First-principles data

ScZrNi4Al2 in P-6m2 by SG4 -> V/N 14.2 Å³/atom
Sn2AuAg2 in P3m1, #156, cell parameters taken from Pd2AuSn2 by DFT (r2SCAN) -> N(E) within ~0.2 eV of E_F 0.310 states/eV per atom, direction-averaged ω_p 6.586 eV, in-plane Drude plasma frequency 7.152 eV, Drude plasma energy ħω_p along the c axis 5.272 eV, mean ρ_0 × λ over crystal directions 12.57 10⁻¹⁶ Ω m², in-plane ρλ product 10.97 10⁻¹⁶ Ω m²
Cr3Si-type AlMo3 by DFT (r2SCAN) -> total EPC strength λ 0.331, mean free path of electrons at 300 K 7.125 nm
Pt2Ti2GeSi in R3m, #160 by PET-OMAD-S (machine-learned potential) -> Voigt–Reuss–Hill shear modulus 63.84 GPa, VRH-averaged elastic modulus E 169.5 GPa, c11 260.6 GPa, c12 122.0 GPa, c13 108.7 GPa, c33 273.5 GPa
CdZnSi2As4 in I-4, +1% biaxial strain in the (100) plane by PET-MAD-S 1.6 (machine-learned potential) -> V/N 23.0 Å³/atom
Ga2BaS2Te2 in Cccm, #66 by PET-MAD-S 1.6 (machine-learned potential) -> Debye temperature (elastic) 194.0 K
ZnCu2Y2 in Immm, #71 by OFR2 (remark: doubtful: it includes the strain energy of another functional's geometry) -> formation energy per atom -0.28 eV per atom
Cd5S2Se2Te in Imm2, #44 by PET-MAD-S 1.6 (machine-learned potential) -> formation energy per atom -0.74 eV per atom
Ca2Na2SeTeF2 in P4mm by DFT (r2SCAN) -> ρ_calc 3.674 g/cm^3, average nearest-neighbor distance ⟨d_NN⟩ 2.631 Å, unit-cell parameter a 4.182 Å, c lattice constant 9.579 Å, ⟨d_NN⟩ (Na site, 8-fold coordination) 2.940 Å
Re2NbZr in P4/mmm, #123 by optB88-vdW -> N(E) within ~0.2 eV of E_F 0.618 states/eV per atom, Fermi-surface average of v_F 5.299 10⁵ m/s
BeTe in F-43m, #216, [110]–[001] shear strain: +2.25% by SCAN -> computed direct gap E_g,dir 3.741 eV [experiment: unstrained BeTe (F-43m): smallest direct gap = 4.2 eV]
ordered Sn0.25Si0.125Ge0.625 in Cm, #8 by vdW-DF2 -> lowest zone-center optical phonon frequency (negative if imaginary) 44.64 cm-1
Al4N3P in P-43m, #215 by DFT-PBEsol -> V/N 12.6 Å³/atom
Lu4NO3 in Pm-3m, #221 by DFT-PBEsol -> room-temperature resistivity 15.6 μΩ-cm
SnHf2N MAX phase by DFT (LDA) -> V/N 15.9 Å³/atom
InZn2 in Cmcm, #63 by DFT (r2SCAN) -> N(E) within ~0.2 eV of E_F 0.309 states/eV per atom, direction-averaged ω_p 10.55 eV, mean ρ_0 × λ over crystal directions 7.071 10⁻¹⁶ Ω m²